Simulation summary

When CoSc7Cl12 (space group R-3) is calculated with r2SCAN + spin-orbit coupling (remark: The undoped crystal's own electrons and holes change the coefficient by 10 μV/K or more up to 10¹⁹ per cm³ at 300 K, up to 10²¹ at 600 K and up to 10²¹ at 900 K, and the second set's often at heavier doping and lower temperature too. Those values hang on the gap, and on giving electrons and holes the same relaxation time. r2SCAN usually makes a gap too narrow. HSE06 gives these bands a gap of 0.65 eV), the undoped Seebeck coefficient with scattering by density of states (300 K) is 388 μV/K, the undoped Seebeck coefficient with scattering by density of states (600 K) is 252 μV/K and the undoped Seebeck coefficient with scattering by density of states (900 K) is 208 μV/K.
When Mo2O3 (molybdenum(III) oxide) (space group R-3c) is calculated with r2SCAN+U (remark: without LO-TO splitting), the highest zone-center phonon frequency is 650 cm⁻¹.
When electrons as charge carriers in kieserite-type MgSeO4·H2O is calculated with r2SCAN + spin-orbit coupling, the highest power factor over relaxation time (300 K) is 3.0 ×10¹⁰ W/(m K² s), the highest power factor over relaxation time (600 K) is 8.3 ×10¹⁰ W/(m K² s) and the highest power factor over relaxation time (900 K) is 15 ×10¹⁰ W/(m K² s).
We ran r2SCAN+rVV10 on BaCuS3 (space group P21) and found that its mean on site force constant (Ba) is 66 N/m, its mean on site force constant (Cu) is 105 N/m and its mean on site force constant (S) is 120 N/m.